Task: estimate the PBEsol result for tetragonal Pt3Al (P4/mbm, tetragonal).
Answer: mean density of states in a window of roughly ±0.4 eV centred on EF 0.536 states/eV per atom

Task: estimate the PBEsol result for MgLaYAg (P4mm, tetragonal).
Answer: mean density of states in a window of roughly ±0.4 eV centred on EF 0.997 states/eV per atom

Q: What does r2SCAN+rVV10 give for a neutral Fe vacancy (next to 6 Fe and 8 Ti) in Ti4Fe5Al (P4/mmm) (40-atom cell)?
A: The mean density of states in a window of roughly ±0.4 eV centred on EF is 0.555 states/eV per atom.

Task: estimate the r2SCAN+SOC result for a neutral Lu vacancy (3-fold site) in Lu5Rh3 (P63/mcm) (32-atom cell).
Answer: mean density of states in a window of roughly ±0.4 eV centred on EF 0.598 states/eV per atom

Task: estimate the r2SCAN result for neutral O at an interstitial site (O_i) in Zr5In3 (P6_3/mcm, hexagonal) (supercell of 32 atoms).
Answer: mean density of states in a window of roughly ±0.4 eV centred on EF 0.892 states/eV per atom

Q: What does r2SCAN give for a neutral missing U atom (VU) in U2Ir2Sn (P4/mbm, tetragonal) (supercell of 30 atoms)?
A: The mean density of states in a window of roughly ±0.4 eV centred on EF is 1.192 states/eV per atom, the degree of spin polarisation around EF is 51.76 %, the total spin moment ms of the cell is 20.28 μ_B and the maximum local spin moment is 1.825 μ_B.

Q: What does HSE06 give for Fe at the Pb position (FePb) (site 2 of 2) in PtNiPb2O6 (R3, rhombohedral) (1 out of 6) (remark: not the ground state)?
A: The mean density of states in a window of roughly ±0.4 eV centred on EF is 0.044 states/eV per atom, the degree of spin polarisation around EF is -21.05 %, the total spin moment ms of the cell is 10 μ_B and the maximum local spin moment is 4.152 μ_B.

Q: What does r2SCAN+D3(BJ) give for Al at the Ga position (AlGa) (site 3 of 3) in Sr2Ga3 (C2/c, monoclinic) (1 out of 18)?
A: The mean density of states in a window of roughly ±0.4 eV centred on EF is 0.536 states/eV per atom.

Task: estimate the PBEsol result for a neutral Ga vacancy (8-fold site) in Mg4LaGa3 (P4/mmm) (32-atom cell).
Answer: mean density of states in a window of roughly ±0.4 eV centred on EF 0.383 states/eV per atom

Task: estimate the r2SCAN result for BaGa3Al4 (P4/mmm, tetragonal).
Answer: mean density of states in a window of roughly ±0.4 eV centred on EF 0.209 states/eV per atom

Q: What does r2SCAN give for Mn at the Mg position (MnMg) (next to 1 Ir and 8 Mg) in Mg6Ir (Cmcm, orthorhombic) (1 out of 36)?
A: The mean density of states in a window of roughly ±0.4 eV centred on EF is 0.426 states/eV per atom, the degree of spin polarisation around EF is -1.14 %, the total spin moment ms of the cell is 4.037 μ_B and the maximum local spin moment is 4.186 μ_B.

Q: What does r2SCAN give for a neutral missing Ag atom (VAg) (site 1 of 3) in LaAg5Zn7 (C2, monoclinic) (supercell of 26 atoms)?
A: The mean density of states in a window of roughly ±0.4 eV centred on EF is 0.355 states/eV per atom.

Task: estimate the PBEsol result for a neutral missing Zn atom (VZn) in Fe3ZnC (Pm-3m, cubic) (supercell of 35 atoms).
Answer: mean density of states in a window of roughly ±0.4 eV centred on EF 0.850 states/eV per atom, degree of spin polarisation around EF -52.34 % and maximum local spin moment 1.502 μ_B

Q: What does PBEsol give for O at the N position (ON) (next to 1 Hf, 1 Ti and 4 Zr) in HfZr3TiN5 (I4mm, tetragonal) (x_O = 4%)?
A: The mean density of states in a window of roughly ±0.4 eV centred on EF is 0.364 states/eV per atom.

Task: estimate the PBEsol result for Fe3Co3Ni (I4mm, tetragonal).
Answer: mean density of states in a window of roughly ±0.4 eV centred on EF 1.034 states/eV per atom, degree of spin polarisation around EF -58.36 % and maximum local spin moment 2.675 μ_B

Task: estimate the MS0 result for ditungsten trinitride (W2N3) (Cm, monoclinic) (remark: doubtful: the average over energy may be far from the value at the Fermi level itself, and can even change the other way).
Answer: mean density of states in a window of roughly ±0.4 eV centred on EF 0.087 states/eV per atom

Task: estimate the HSE06 result for neutral O at an interstitial site (O_i) in Ta13W3 (Amm2, orthorhombic) (supercell of 32 atoms).
Answer: mean density of states in a window of roughly ±0.4 eV centred on EF 0.819 states/eV per atom

Q: What does PBEsol give for Co substituting for Fe in Sc2FeS4 (I41/amd) (1 in 4)?
A: The mean density of states in a window of roughly ±0.4 eV centred on EF is 0.492 states/eV per atom, the degree of spin polarisation around EF is -93.56 %, the total spin moment ms of the cell is 15.01 μ_B and the maximum local spin moment is 3.205 μ_B.

Q: What does LDA give for a neutral missing O atom (VO) (site 2 of 3) in Pb2HfNbO6 (I4mm, tetragonal) (supercell of 30 atoms)?
A: The mean density of states in a window of roughly ±0.4 eV centred on EF is 0.350 states/eV per atom.

Q: What does optB88-vdW give for Mo at the vanadium position (Mo_V) in rutile vanadium dioxide (1 out of 8)?
A: The mean density of states in a window of roughly ±0.4 eV centred on EF is 0.515 states/eV per atom, the degree of spin polarisation around EF is 72.49 %, the total spin moment ms of the cell is 8.887 μ_B and the maximum local spin moment is 1.306 μ_B.

Q: What does HISS give for AgRh5Se8 (I-4m2, tetragonal)?
A: The mean density of states in a window of roughly ±0.4 eV centred on EF is 0.344 states/eV per atom.

Task: estimate the optB88-vdW result for Hf4Zn5GaAl6 (Cm, monoclinic) (short dopant–dopant distance) (remark: doubtful: the average over energy may be far from the value at the Fermi level itself, and can even change the other way).
Answer: mean density of states in a window of roughly ±0.4 eV centred on EF 0.273 states/eV per atom

Q: What does LDA give for Al at the As position (AlAs) in ScPd5As (P4/mmm, tetragonal) (1 out of 4)?
A: The mean density of states in a window of roughly ±0.4 eV centred on EF is 0.203 states/eV per atom.

Task: estimate the LDA result for Cl substituting for O (next to 1 Ru) in layered perovskite Sr2RuO4 (I4/mmm) (1 in 20).
Answer: mean density of states in a window of roughly ±0.4 eV centred on EF 0.477 states/eV per atom